RbLiMgF4 (P4/mmm), at 2 GPa by PBEsol → effective mass of electrons 0.56 m₀
rhombohedral Al2PSb (R3m, #160) by PBE → effective mass of electrons 0.15 m₀
cubic hafnium silicate (F-43m, #216) by PBE → effective mass of electrons 0.64 m₀
InSc2AlO6 (R3), +1.5% biaxial strain in the (0001) plane by LAK → effective mass of electrons 0.52 m₀
Y2InGaO6 (R3), at 4 GPa by LAK → effective mass of electrons 0.37 m₀
cubic yttrium fluoride (Fm-3m, #225), in the BiF3 lattice by PBE → effective mass of electrons 1.04 m₀
half-Heusler TaFeSb (F-43m), +3% uniaxial strain along [110], other dimensions held by PBE → effective mass of electrons 0.35 m₀
β-magnesium arsenide, under biaxial strain of +2% in the (10-10) plane by PBE+D3(BJ) → effective mass of electrons 0.23 m₀
trigonal KTlI2 (P-3m1, #164) by PBE → effective mass of electrons 0.38 m₀
spinel CdAl2O4 (Fd-3m) by LDA → effective mass of electrons 0.30 m₀
orthorhombic Sr2BiNbO6 (Pmm2, #25) by PBEsol → effective mass of electrons 1.79 m₀
orthorhombic CaCdPI (Pmm2, #25), pressurized to 1 GPa by PBE → effective mass of electrons 0.25 m₀
rhombohedral InGaO3 (R3c, #161) by PBEsol → effective mass of electrons 0.18 m₀
trigonal Ga5InN6 (P3m1, #156), under biaxial strain of +1% in the (0001) plane by r²SCAN+rVV10 → effective mass of electrons 0.15 m₀
rhombohedral manganese(II) oxide (R-3m, #166), uniaxial [11-20] strain of -2% by SCAN → effective mass of electrons 0.33 m₀
triclinic CsSb2Se4 (P-1, #2), under biaxial strain of +1% in the (001) plane by r2SCAN → effective mass of electrons 0.58 m₀
SrPbZr2O6 (I-42m), +1.5% biaxial strain in the (001) plane by PBEsol (remark: doubtful) → effective mass of electrons 0.49 m₀
Sr3Nb2O8 (R-3m) by PBE → effective mass of electrons 0.44 m₀
LiTaO3 (C2/c) by PBE → effective mass of electrons 2.50 m₀
trigonal Cd2HgS3 (P3m1, #156), under biaxial strain of +2% in the (0001) plane by PBEsol → effective mass of electrons 0.05 m₀
Mg4Cd4S5Se3 (R3m) by PBEsol → effective mass of electrons 0.17 m₀
tetragonal W3MoO12 (I4mm, #107) by MS2 (remark: doubtful) → effective mass of electrons 0.24 m₀
orthorhombic TaNbV2O10 (Amm2, #38), under biaxial strain of +2% in the (001) plane by LDA+U → effective mass of electrons 1.15 m₀
rhombohedral Mg3HgSeTe3 (R3m, #160) by PBEsol → effective mass of electrons 0.10 m₀